Computed values

r²SCAN ΔSCF on r²SCAN+rVV10 geometries gives a C atom (in C2H2; bonded to H and C, and to Si of the surface; one of 2 alike) of reacted C2H2 (inserted into a surface Si-Si bond) on (OH + H)/Si(100)-(2×1) (one pair per dimer, all OH on one side of the row) (coverage 0.85 × 10¹⁴ cm⁻²) (remark: not checked against measurements; the surface is metastable, as it has a lower form; other products may be lower; less sure, as electrons probably drifted into a level that the hole pulls down) a core-level C 1s binding-energy shift (relative to C bonded to H and C in gaseous C2H2) of -3.18 eV and a final-state (screening) part of the C 1s shift (relative to C bonded to H and C in gaseous C2H2) of -3.28 eV.
optB88-vdW//rev-vdW-DF2 predicts that the reaction NH₂* + O* → NH* + OH* on Si-terminated Mo₅Si₃(110) (remark: not checked against measurements) has a reaction energy (each species adsorbed separately) of 0.54 eV.
r²SCAN on r²SCAN+rVV10 geometries gives a Ti atom (in C9H21O3Ti; bonded to 3 O, and to N of the surface) of the adsorbed product of the step Ti(OiPr)4 → Ti(OiPr)3* + OiPr* on clean TiN(100) surface (coverage 0.86 × 10¹⁴ cm⁻²) (remark: not fully relaxed in its magnetic state; the product may have lower forms) a Bader charge of Ti (ground state) of 1.78 e, a Bader charge of Ti (with the core hole, counting its charge) of 1.46 e, a local spin moment of Ti (ground state) of 0.00 μB, a local spin moment of Ti (with the core hole) of -0.21 μB and an adsorbate's gain of Bader electrons with the core hole (which overstates the charge transfer) of 1.22.
r²SCAN on r²SCAN+rVV10 geometries predicts that a Cl atom (bonded to 3 W of the surface) of the adsorbed product of the step BCl3 → BCl2* + Cl* on bare W(110) (coverage 0.88 per nm²) (remark: the product may have lower forms) has a Bader charge of Cl (ground state) of -0.64 e, a Bader charge of Cl (with the core hole, counting its charge) of -0.13 e and an adsorbate's gain of Bader electrons with the core hole (which overstates the charge transfer) of 0.53.
PBEsol on HSE06 geometries gives the Al-W pair (Al_Zr–W_Hf) in HfZrO₄ in Pc (polar orthorhombic phase, Hf and Zr in alternate (001) planes, charge +2, spin 1/2, about C1 symmetry, nucleus: Zr with 7 O at 2.05 to 2.53 Å, 2.53 Å from the atom with the most spin) (remark: the isotropic part is numerically unsure by about 3 MHz; the isotropic part lacks core polarization) an isotropic ⁹¹Zr hyperfine coupling a of 4.08 MHz.
r²SCAN + defect scattering theory gives the rearranged defect that replaces one Al with N in OsAl in Pm3̄m (remark: not checked against measurements; may depend on the cell's size; spin-orbit coupling would change it; probably only metastable against splitting into two defects) a residual resistivity in the dilute limit of 16.4 μΩ cm per at.%.
HSE06 hybrid DFT predicts that a Zn atom occupying a La lattice site (Zn_La) in hexagonal La₂O₃ (charge -2, spin 1/2, about Cs symmetry, nucleus: O with 4 La at 2.35 to 2.41 Å, 3.75 Å from the atom with the most spin) (remark: this charge is never the stable one) has an isotropic ¹⁷O hyperfine coupling a of -7.17 MHz, an axial ¹⁷O hyperfine coupling b (A∥ = a + 2b) of -3.45 MHz, a quadrupole coupling eQVzz/h of ¹⁷O of -0.22 MHz, a field-gradient asymmetry η of 0.28, a net spin on the atom (in its Voronoi cell) of 0.052 electrons and a net s spin on the atom (in its PAW sphere) of 0.001 electrons.
r²SCAN+rVV10//rev-vdW-DF2 gives SiH₃N(CH₃)₂* dissociation to SiH₂N(CH₃)₂* and H* on the Co/Si-terminated CoSi(100) surface at a preadsorbed PF₃ coverage of 4.3 nm⁻² (periodic surface cell of 1.17 square nanometres) (remark: the same calculation in rev-vdW-DF2 missed its lab check on clean surfaces' barriers; the slab's lower magnetic state isn't used) an energy of the transition state relative to the gas-phase reactant of -1.32 eV and an energy of the transition state less that on the clean surface, both relative to the gas of 0.94 eV.
r2SCAN meta-GGA predicts that H diffusion along the Σ13 (320)[001] symmetric tilt grain boundary in fcc Cu (remark: this method missed its lab check) has an energy of the substitutional H above the most stable state of H there of 0.27 eV and an energy of the interstitial H above the most stable state of H there of 0.00 eV.
HISS predicts that a vacancy of Sb in zinc-blende GaSb in F-43m (net spin 1 μB at charge 0 and 0 μB at charge -1) (remark: one charge is never the lowest (negative U); the same atoms are lower as another defect; one vibration describes it poorly; such barriers missed their lab check, and real ones can be far lower) has a classical capture barrier from the configuration-coordinate curves (electron capture at charge 0) of 0.00 eV.
RPBE//rev-vdW-DF2 predicts that SiH₂Cl₂* → SiHCl₂* + H* on Si-terminated C54-TiSi₂(111) with preadsorbed N(CH₃)₂ at 3.7 nm⁻² (periodic surface cell of 1.36 square nanometres) (remark: the layer rearranges into a higher form than its reference, and a lower one may exist; any barrier to entering the layer is left out) has an energy of the transition state relative to the gas-phase reactant of 1.62 eV.
HSE06 hybrid DFT predicts that P on Si's site next to P on Si's site in ZrSiO4 in I41/amd (charge +1, spin 1/2, about Cs symmetry, nucleus: P with 4 O at 1.52 to 1.55 Å, part of the defect, 3.7 Å from the atom with the most spin) (remark: this charge is never the stable one; the isotropic part lacks core polarization) has an isotropic ³¹P hyperfine coupling a of 1.50 MHz and an axial ³¹P hyperfine coupling b (A∥ = a + 2b) of 2.66 MHz.
r²SCAN ΔSCF on r²SCAN+rVV10 geometries predicts that a C atom (bonded to O and 3 C) of intact adsorbed tBuOH on clean (111) surface of rhodium (coverage 1.01 × 10¹⁴ cm⁻²) (remark: its lab check passed, but had no case like this) has a core-level C 1s binding energy (from the Fermi level, calibrated to one measured line) of 286.71 eV.
ωB97M-V/SMD//B3LYP-D4 gives the aqueous cleavage of the Ga-O bond of [Ga(OH)3-OSi(OH)3]⁻ (a cluster model of a silicate of Ga) by HF2⁻ (3 further explicit waters, etchant at 1 mol/L, a path on which the metal first binds the new group) (remark: this method missed its lab check; the change with temperature is unreliable; continuum solvation is poor at so high a charge; the metal has fewer neighbors than in many solids, so may react far more easily than its film; the metal may hold too few waters; ωB97M-V's barriers on metals are below measured ones; forms with a further bridge, which can be much lower, were left out) a Gibbs energy barrier at 80 °C (largest rise from the reactants or any minimum reached first) of 38.4 kJ/mol and a log10 of the Eyring rate per bond in s⁻¹ (80 °C, 1 mol/L of etchant) of 7.2.
r²SCAN+rVV10 gives the reaction Te(C2H5)2(g) → TeC2H5* + C2H5* (dissociative adsorption; TeC2H5 goes to the Ga atom and C2H5 to the P atom) at two bonded surface atoms (bare Ga and bare P) on clean GaP(110) slab (computational cell spanning 1.25 nm^2) (remark: this method missed its lab check on barriers) an activation barrier (from the adsorbed state) of 1.90 eV, a transition-state energy (relative to the separated reactants) of 0.40 eV and a reverse barrier of 2.33 eV.
r2SCAN meta-GGA gives an O atom (bonded to 4 In; 3.16 Å from the defect) at an O vacancy holding two H (charge 0; as two H on metals; the missing O was bonded to 4 In; nearest metals In at 1.9 Å, In at 2.1 Å, In at 2.4 Å, In at 2.6 Å and In at 3.4 Å) in amorphous In-Zn oxide (In:Zn = 2:1) (remark: not checked against measurements; a learned potential made the glass; with the core hole its sign may differ) an initial-state O 1s binding-energy shift (relative to its element's mean in the defect-free film) of -0.10 eV and an initial-state O 1s binding-energy shift (relative to the same atom without the defect) of -0.02 eV.
r²SCAN-D4/SMD//B3LYP-D4 predicts that Si–Ge oxidation by ClO⁻(aq) in SiGe modeled as the Si(GeH₃)₃-GeH₃ cluster (single-step oxidation in 1 M etchant, 3 extra water molecules treated explicitly) (remark: this method missed its lab check; only the oxidant's O transfer was searched, and its Cl transfer may be much faster; ωB97M-V's barriers for Ge and SiGe are far above those from measured etch rates) has a Gibbs energy barrier at 25 °C (largest rise from the reactants or any minimum reached first) of 42.5 kJ/mol and a log10 of the Eyring rate per bond in s⁻¹ (25 °C, 1 mol/L of etchant) of 5.4.
LAK on r²SCAN geometries predicts that diamond (Fd-3m) with Bi on 0.781% of the C sites (1.4×10²¹ cm⁻³) (periodic array of neutral dopants, at the undoped r2SCAN lattice, no spin-orbit coupling) (remark: not checked against measurements; its carriers are neither clearly free nor bound) has a shift of the valence band edge on doping (aligned at the host's cores) of 0.253 eV, a spectral weight kept by the valence band edge of 72 %, a share of the valence band edge on Bi of 9.4 %, a spin splitting of the valence band edge (minority minus majority) of 0.027 eV, a shift of the conduction band edge on doping (aligned at the host's cores) of -0.109 eV and a spectral weight kept by the conduction band edge of 89 %.
LAK ΔSCF on r²SCAN geometries gives an Al atom (bonded to 4 O at 1.70 to 1.82 Å; 5.2 Å into the amorphous Al2O3 from the electrode's outer plane) in a stack of Mo(110)/a-Al₂O₃/Mo(110) (remark: atoms' shifts narrowly missed their lab check; one small model of the interface; the stack has a lower, rebuilt form; the shift's zero is unsure by a few tenths of an eV; the frozen core made Al's shifts 12% off in test molecules) a core-level Al 2p binding-energy shift (relative to the mean line 3 to 5.5 Å from the metal in the amorphous Al2O3) of -0.27 eV.
transition-state theory with Eckart tunneling on PW6B95-D3(BJ)//ωB97X-D3(BJ) predicts that the reaction of Ti(CH₃O)₂Br₂ with CH₃OH to form Ti(CH₃O)₃Br and HBr in the gas phase (remark: the same calculation in ωB97M-V missed its lab check on rates) has a log10 of the rate constant in cm³ molecule⁻¹ s⁻¹ (100 °C, high-pressure limit) of -16.4, a log10 of the rate constant in cm³ molecule⁻¹ s⁻¹ (200 °C, high-pressure limit) of -16.1, a log10 of the rate constant in cm³ molecule⁻¹ s⁻¹ (300 °C, high-pressure limit) of -15.9 and a log10 of the rate constant in cm³ molecule⁻¹ s⁻¹ (400 °C, high-pressure limit) of -15.7.
r²SCAN-D4/SMD//B3LYP-D4 predicts that Si–Ge oxidation by ClO⁻(aq) in SiGe modeled as the SiH₂(OH)-GeH₃ cluster (single-step oxidation in 1 M etchant, 3 extra water molecules treated explicitly) (remark: this method missed its lab check) has a Gibbs energy of the reactant complex relative to the separated reactants (25 °C) of 11.3 kJ/mol, a Gibbs energy of the transition state relative to the separated reactants (Si-O forms, Ge-O forms, Si-Ge breaks and O-Cl breaks, 25 °C) of 31.4 kJ/mol and a Gibbs energy of the product complex relative to the separated reactants (25 °C) of -419.0 kJ/mol.
HSE06 hybrid DFT gives the Ge-Li pair (Ge_Al–Li_Al) in 2H-AlN (most stable configuration of each charge state) (remark: not checked against measurements) a lowest principal value of the elastic dipole (positive if it expands the crystal) (charge -1, Fermi level at the valence band top) of -2.3 eV, a middle principal value of the elastic dipole (positive if it expands the crystal) (charge -1, Fermi level at the valence band top) of 8.3 eV and a highest principal value of the elastic dipole (positive if it expands the crystal) (charge -1, Fermi level at the valence band top) of 8.6 eV.
r2SCAN meta-GGA predicts that the N-Nb pair (N_S–Nb_W) in 2H-WS₂ in P6₃/mmc (2H polytype, at the measured lattice, charge 0, Cs symmetry, atom: the defect's N, with 2 W and 1 Nb as neighbours) has a single-atom (Einstein) wavenumber (stiffest axis, with all other atoms held) of 614 cm-1, a single-atom (Einstein) wavenumber (middle axis, with all other atoms held) of 580 cm-1 and a single-atom (Einstein) wavenumber (softest axis, with all other atoms held) of 570 cm-1.
r2SCAN meta-GGA predicts that vacancy-mediated migration of Mg in Ni₃Si in Pm3̄m (substituting for Ni, as a complex with a vacant Ni site) (remark: this method missed its lab check; an upper bound) has an activation energy of diffusion at a fixed vacancy concentration of 1.01 eV.